At the HSE06 hybrid DFT level, LaCoP (#109) shows a near-Fermi-level density of states (DOS, window half-width ≈ 0.2 eV) of 0.501 states/eV per atom.